Calculated properties

PBE gives Sc2MgSi2 [P4/mbm] a formation energy of -0.67 eV per atom.
r2SCAN predicts that Ge3VO8 [Pmmm] has a formation energy of -2.01 eV per atom.